Computed values

Formula & Space group & Case & Method & Remark & Result \\
\hline
InAg₂AsS₄ & Ama2, No. 40 & - & PBEsol & - & harmonic average of the effective mass of holes over crystal directions 0.564 m₀ \\
ZrGeO4 & P4/nbm & +2% biaxial strain in the (001) plane, other dimensions held & AK13 & doubtful & harmonic average of the effective mass of holes over crystal directions 2.692 m₀ \\
Mg4ZnS5 & R-3m & - & PBEsol & - & harmonic average of the effective mass of holes over crystal directions 0.870 m₀; G_H 51.73 GPa; VRH Young's modulus 128.4 GPa; C11 153.0 GPa; C12 49.49 GPa \\
ordered In₀.₄Al₀.₆P & R3m, No. 160 & - & r²SCAN & - & harmonic average of the effective mass of holes over crystal directions 0.342 m₀ \\
SiO2 & Ama2 & - & mBJ & doubtful & harmonic average of the effective mass of holes over crystal directions 4.410 m₀ \\
ordered Hf₀.₅Zr₀.₅O₂ & P4̄m2, No. 115 & +2.4% biaxial strain parallel to (001) & PBEsol & doubtful & harmonic average of the effective mass of holes over crystal directions 1.347 m₀ \\
CuAg₂PO₄ & P1, No. 1 & ε_[001] = +0.8%, uniaxial & PBEsol & - & harmonic average of the effective mass of holes over crystal directions 2.361 m₀; strain energy per atom 0.073 meV/atom; uniaxial stress (tension positive) 0.503 GPa \\
Ge₂N₂O & Imm2, No. 44 & -1% biaxial strain parallel to (100) & LDA & - & harmonic average of the effective mass of holes over crystal directions 1.397 m₀; strain energy per atom 1.478 meV/atom; ⟨σ_∥⟩ (tension positive) -1.863 GPa \\